DFT results

an O vacancy near the interface of SiO2 on the polar faces of 4H-SiC, 0.9 Å into the amorphous SiO2 from interface 1, the Si face, (0001), of 4H-SiC against SiO2, at a site bonded to 2 Si | HSE06 (remark: one site in one model; this method missed its lab check) | isotropic Si-29 hyperfine coupling of the atom with the most spin (charge state +1): -448.3 MHz